DFT results

With PBEsol on r²SCAN geometries, we obtain for Mn on In's site at the inversion domain boundary of the type IDB* on (10-10) in InN (space group P63mc) (charge -1) (remark: not checked against measurements; the charge may not stay on the guest) a segregation energy (on the site nearest the fault plane, negative if bound) of -0.079 eV.

Calculations on oxygen vacancy (V_O) in the vicinity of the Si₄O₅N₂/Si(001) interface (0.3 Å into the amorphous Si4O5N2 from interface 1, total charge +1, reaction: Si-H-Si → Si-Si + H on a nearby anion) with r2SCAN (remark: one path at one site in one model; an end point may not be fully relaxed; more than one step, with one saddle converged; the path dips below its start; not checked against measurements) yield a forward barrier of 1.68 eV.

Calculations on the gas-phase reaction In(allyl)Cl2 → InCl2 + allyl with a collision-limit estimate on PBE0-D3(BJ) (remark: not checked against measurements) yield a log10 of an upper bound on the high-pressure rate constant in s⁻¹ (200 °C) of -1.8, a log10 of an upper bound on the high-pressure rate constant in s⁻¹ (300 °C) of 1.8 and a log10 of an upper bound on the high-pressure rate constant in s⁻¹ (400 °C) of 4.2.

With ωB97M-V/SMD//B3LYP-D4, we obtain for aqueous SiF-O at a corner of the cube Si8O12, whose other corners bear H (initial state, bond at the dash not yet attacked) a Si-O Wiberg bond order (bond to the leaving group) of 0.74, an intrinsic atomic orbital charge on the central Si of 2.03 e, an intrinsic atomic orbital charge on the leaving O of -1.01 e, a HOMO energy of -11.425 eV and a LUMO energy (may be a diffuse state) of 0.795 eV.

With r²SCAN-D4//ωB97X-D3(BJ), we obtain for gaseous IrHF (name: fluorohydridoiridium) (remark: not checked against measurements; a ground state's spin is unsure) a vertical ionization energy of 9.44 eV, an adiabatic ionization energy of 9.30 eV and an adiabatic electron affinity of 2.59 eV.

Calculations on a single palladium adatom on one pseudomorphic layer of Pd on Ru(0001) with PBEsol (remark: the same calculation in r2SCAN+rVV10 missed its lab check on metal adatoms; the added element's arrangement is assumed) yield an adsorption energy from the free atom (negative if bound) of -3.082 eV.

Calculations on an O atom (bonded to 4 In; 2.90 Å from the defect) at interstitial H (charge +1; as a hydroxyl; nearest metals In at 2.5 Å, Ga at 2.6 Å, In at 2.7 Å, In at 2.7 Å and In at 2.8 Å) in amorphous In-Ga-Zn oxide (In:Ga:Zn = 3:1:1) with HSE06 on r²SCAN geometries (remark: such values missed their lab check; a learned potential made the glass) yield a quadrupole coupling C_Q of ¹⁷O of -3.25 MHz.

With LC-ωPBE-D3(BJ)/SMD//B3LYP-D4, we obtain for Ga-O bond breaking by H₂O₂(aq), without O-O scission, in Ga₂O₃ modeled as a Ga(OH)₂(H₂O)-OGa(OH)₂(H₂O) cluster (3 additional explicit H₂O, etchant at 1 mol L⁻¹, path starting with binding of the new group at the metal center) (remark: this method missed its lab check; includes the metal's uptake of water; the metal may hold too few waters; forms with a further bridge, which can be much lower, were left out) a Gibbs energy of the reactant complex relative to the separated reactants (25 °C) of -1.3 kJ/mol, a Gibbs energy of the first intermediate relative to the separated reactants (with the bond whole and a new group other than water on the metal, 25 °C) of 20.1 kJ/mol, a Gibbs energy of the second intermediate relative to the separated reactants (with the bond whole and a new group other than water on the metal, 25 °C) of 3.4 kJ/mol, a Gibbs energy of the third transition state relative to the separated reactants (Ga-O breaks, 25 °C) of 39.3 kJ/mol and a Gibbs energy of the product complex relative to the separated reactants (25 °C) of 18.8 kJ/mol.

Calculations on Ti occupying Al sites at a symmetric tilt boundary in CsCl-type NiAl (Σ = 5, boundary plane (310), tilt axis [001]) (solute coverage 3.86 atoms/nm²) with PBEsol + Landauer transport (remark: the same calculation in r2SCAN missed its lab check on pure metals' clean boundaries; the solute changed the boundary's structure; may not be converged) yield a specific resistance added to the clean boundary's of 0.294 fΩ m², a specific resistance of 0.850 fΩ m², a mean electron reflection probability of 46.1 % and a Landauer conductance per area of 0.5425 ×10¹⁵ S/m².

With RPBE//rev-vdW-DF2, we obtain for cyclo[CH(O)CHCHCHCH](ads) on Ni(111) (remark: the same calculation in rev-vdW-DF2 missed its lab check) a formation energy (against H2O(g), CH4(g) and H2(g)) of 7.54 eV.

Calculations on the etch step (*N)SiF3 + H2O(g) → *NH + SiF3(OH)(g) (H2O breaking the last Si-N back bond; once the site has reacted with 2 HF) on amorphous Si₃N₄ with 4.3 × 10¹⁴ F/cm² and 4.3 × 10¹⁴ NH/cm² (at the silicon atom originally bound to fluorine at 1.57, 1.57 and 1.58 Å and to nitrogen at 1.68 Å, with the 1.68 Å bond being cleaved, 1.16 nm² slab model) with transition-state theory on RPBE//r²SCAN+rVV10 (remark: r2SCAN+rVV10 missed its lab check on barriers; a higher saddle may lie on the way; its edge-sharing tetrahedra may be unusually reactive; one patch of a glass that a learned potential made; one site of one small amorphous model; the reference surface relaxed to a lower form; the surface is metastable, as it has a lower form) yield a log10 of the rate of crossing the barrier in s⁻¹ (from the gas at 1 Torr, per free site, 25 °C) of -15.9, a log10 of the rate of crossing the barrier in s⁻¹ (from the gas at 1 Torr, per free site, 250 °C) of -8.4, a log10 of the rate of crossing the barrier in s⁻¹ (from the gas at 1 Torr, per free site, 600 °C) of -4.2 and a log10 of the rate constant of crossing the barrier in s⁻¹ (from the adsorbed state, 25 °C) of -8.1.

With PBE0-D3(BJ)//ωB97X-D3(BJ), we obtain for the product complex of the gas-phase protolysis Al(N(CH3)2)3 + CH3OH → Al(N(CH3)2)2(CH3O) + HN(CH3)2 (in the singlet electronic state) (remark: not checked against measurements) an enthalpy at 298 K relative to the separated reactants of -165.8 kJ/mol.